Simulation summary

SnScPbF7 (P4/nmm) by r²SCAN+rVV10 → theoretical density 5.31 g/cm³, energy above the lowest-energy combination of other phases 109 meV per atom, E_coh per atom 4.82 eV per atom
LiY3Zn2Bi4 (P63/mmc) by r2SCAN → theoretical density 7.61 g/cm³, E_coh per atom 3.31 eV per atom, electronic DOS g(EF) 0.127 per eV per atom
lutetium chromite (LuCrO3) (R3c) by r²SCAN+U → theoretical density 8.24 g/cm³, energy above the lowest-energy combination of other phases 61 meV per atom
CoLi2Br4 (Cmmm) by r²SCAN+rVV10 → theoretical density 4.19 g/cm³, energy above the lowest-energy combination of other phases 9 meV per atom, E_coh per atom 3.27 eV per atom